{"formula": "rhombohedral Li₆US₆", "sg": "No. 166", "xc": "DFT (r2SCAN)", "nearest neighbours (Li–S) [Å]": 2.44, "nearest neighbours (U–S) [Å]": 2.56}
{"formula": "hexagonal ScAg₃Al₂", "sg": "No. 194", "xc": "DFT (r2SCAN)", "mean Bader basin volume (Sc) [Å³]": 11.7, "mean Bader basin volume (Ag) [Å³]": 22.2, "mean Bader basin volume (Al) [Å³]": 13.4}
{"formula": "monoclinic PtInGa₄", "sg": "No. 11", "xc": "DFT (r2SCAN)", "plasma frequency [eV]": 5.80, "rms Fermi velocity [×10⁵ m/s]": 8.98, "resistivity times mean free path [×10⁻¹⁶ Ω m²]": 14.0, "lowest plasma frequency [eV]": 4.60, "highest plasma frequency [eV]": 7.39, "resistivity times mean free path along best axis [×10⁻¹⁶ Ω m²]": 9.12}
{"formula": "monoclinic Li₂SrThSe₄", "sg": "No. 10", "xc": "hybrid DFT (HSE06)", "calculated band gap [eV]": 2.4}
{"formula": "tetragonal CaNbIr₂Al", "sg": "No. 119", "xc": "DFT (r2SCAN)", "shear modulus [GPa]": 36.0, "Young's modulus [GPa]": 99.8, "Poisson ratio": 0.39, "density [g/cm³]": 9.39, "hydrostatic bulk modulus [GPa]": 144, "universal anisotropy index": 0.69}
{"formula": "LaY3Mg6", "sg": "P21/m", "xc": "DFT (r2SCAN)", "plasma frequency [eV]": 2.01, "rms Fermi velocity [×10⁵ m/s]": 2.31, "resistivity times mean free path [×10⁻¹⁶ Ω m²]": 30.8, "lowest plasma frequency [eV]": 1.89, "highest plasma frequency [eV]": 2.10, "resistivity times mean free path along best axis [×10⁻¹⁶ Ω m²]": 27.8}
{"formula": "rhombohedral Ba₈Au₃Zn", "sg": "No. 166", "xc": "r2SCAN+rVV10", "net spin moment (with spin-orbit coupling) [μB per formula unit]": 0.77}
{"formula": "orthorhombic PtCu₂Au", "sg": "No. 65", "xc": "DFT (r2SCAN)", "bulk modulus [GPa]": 188}
{"formula": "monoclinic Zn₂(BO₃)(OH)", "sg": "No. 4", "xc": "DFT (r2SCAN)", "field gradient Vzz (H) [×10²¹ V/m²]": 3.67, "field gradient's asymmetry (H)": 0.06, "quadrupole coupling size (H) [MHz]": 0.254, "highest NQR line (H) [MHz]": 0.194, "field gradient Vzz (B) [×10²¹ V/m²]": 2.61, "field gradient's asymmetry (B)": 0.03}
{"formula": "trigonal LaYNi₂P₂", "sg": "No. 164", "xc": "DFT (r2SCAN)", "interband ε2 (3 eV)": 9.3, "interband ε2 (5 eV)": 7.2}
{"formula": "monoclinic Pt₄GeSi₃", "sg": "No. 6", "xc": "DFT (r2SCAN)", "mean Bader basin volume (Pt) [Å³]": 19.6, "mean Bader basin volume (Ge) [Å³]": 13.3, "mean Bader basin volume (Si) [Å³]": 10.6}
{"formula": "Zr8CO3", "sg": "C2/m", "xc": "DFT (r2SCAN)", "states at the Fermi level [per eV per atom]": 0.59}
{"formula": "monoclinic Cu₂TiS₃", "sg": "No. 12", "xc": "DFT (r2SCAN)", "mean Bader charge (Cu) [e]": 0.50, "mean Bader charge (Ti) [e]": 1.78, "mean Bader charge (S) [e]": -0.92}
{"formula": "LaAu2Ga2", "sg": "I4/mmm", "xc": "DFT (r2SCAN)", "wavelength (dip in reflectance) [nm]": 410, "reflectance (dip in reflectance) [%]": 33}
{"formula": "triclinic YbS₂Cl₂", "sg": "No. 2", "xc": "r2SCAN+rVV10", "states at the Fermi level [per eV per atom]": 0.99}
{"formula": "orthorhombic Hf₈NiIr₃", "sg": "No. 21", "xc": "DFT (r2SCAN)", "states at Fermi level with spin-orbit coupling [per eV per atom]": 0.90, "cohesive energy with spin-orbit coupling [eV/atom]": 6.64}
{"formula": "triclinic C₁₂H₁₂ClFN₂O₃", "sg": "No. 2", "xc": "r2SCAN+rVV10", "electron density of states mass [m_e]": 9.3, "effective density of conduction states at 300 K [per cm³]": 7.1e+20, "distance to the next conduction band [eV]": 0.00, "hole mass [m_e]": 3.4, "hole density of states mass [m_e]": 5.4, "effective density of valence states at 300 K [per cm³]": 3.1e+20}
{"formula": "rhombohedral AuScO₂", "sg": "No. 166", "xc": "r2SCAN+SOC", "valence spin splitting [meV]": 0.00, "valence spin splitting coefficient α [eV Å]": 0.00, "conduction spin splitting [meV]": 0.00, "conduction spin splitting coefficient α [eV Å]": 0.00}
{"formula": "tetragonal MgCoB", "sg": "No. 129", "xc": "DFT (r2SCAN)", "electrons per atom (filled shells, Co 3d)": 8.0, "band centre from the Fermi level (filled shells, Co 3d) [eV]": -2.26, "electrons per atom (filled shells, B 2p)": 3.0, "band centre from the Fermi level (filled shells, B 2p) [eV]": -3.73}
{"formula": "rhombohedral Sc₂CS", "sg": "No. 166", "xc": "DFT (r2SCAN)", "mean Bader charge (Sc) [e]": 1.78, "mean Bader charge (C) [e]": -2.15, "mean Bader charge (S) [e]": -1.40}
{"formula": "NiPd3Au4", "sg": "I4/mmm", "xc": "DFT (r2SCAN)", "nearest neighbours (Ni–Au) [Å]": 2.77, "nearest neighbours (Pd–Au) [Å]": 2.77}
{"formula": "monoclinic C₆H₈N₆", "sg": "No. 15", "xc": "r2SCAN+rVV10", "electrons per atom (filled shells, C 2p)": 2.7, "band centre from the valence band top (filled shells, C 2p) [eV]": -5.13, "electrons per atom (filled shells, H 1s)": 0.7, "band centre from the valence band top (filled shells, H 1s) [eV]": -5.26, "electrons per atom (filled shells, N 2p)": 3.3, "band centre from the valence band top (filled shells, N 2p) [eV]": -3.92}
{"formula": "monoclinic FeCo₂ZnC", "sg": "No. 12", "xc": "DFT (r2SCAN)", "states at the Fermi level [per eV per atom]": 0.33}
{"formula": "rhombohedral Cu₃TeS₃Cl", "sg": "No. 160", "xc": "r2SCAN shifted to the HSE06 gap", "refractive index at 589 nm (across c)": 3.60, "refractive index at 589 nm (along c)": 2.90}
{"formula": "monoclinic Fe₃Si₄", "sg": "No. 12", "xc": "DFT (r2SCAN)", "elastic constant (C44) [GPa]": 106, "elastic constant (C55) [GPa]": 95.5, "elastic constant (C66) [GPa]": 76.2, "elastic constant (C15) [GPa]": -25.0, "elastic constant (C25) [GPa]": -2.3, "elastic constant (C35) [GPa]": -12.8}
{"formula": "monoclinic CoSnSe₃", "sg": "No. 11", "xc": "r2SCAN+rVV10", "permittivity at 633 nm (ε1)": 8.5, "permittivity at 633 nm (ε2)": 20}
{"formula": "tetragonal RuIrGa₂", "sg": "No. 123", "xc": "DFT (r2SCAN)", "electrons per atom (filled shells, Ga 4p)": 2.1, "band centre from the Fermi level (filled shells, Ga 4p) [eV]": -4.52}
{"formula": "Y3CuGa12", "sg": "P4/mmm", "xc": "DFT (r2SCAN)", "energy of formation [eV per atom]": -0.4}
{"formula": "orthorhombic CsRbPtS₂", "sg": "No. 44", "xc": "r2SCAN+rVV10", "distance to the next valence band [eV]": 1.07}
{"formula": "orthorhombic Ba₃VS₅", "sg": "No. 62", "xc": "r2SCAN+rVV10", "electrons per atom (filled shells, Ba 5p)": 6.0, "band centre from the valence band top (filled shells, Ba 5p) [eV]": -13.13, "electrons per atom (filled shells, V 3d)": 3.8, "band centre from the valence band top (filled shells, V 3d) [eV]": -3.16, "electrons per atom (filled shells, S 3p)": 5.1, "band centre from the valence band top (filled shells, S 3p) [eV]": -2.94}
{"formula": "monoclinic CrWO₄", "sg": "No. 14", "xc": "r2SCAN+U", "bulk modulus [GPa]": 240}
{"formula": "trigonal Ra₃Cr₂H₁₂", "sg": "No. 164", "xc": "DFT (r2SCAN)", "hole mass (in the ab plane) [m_e]": 40}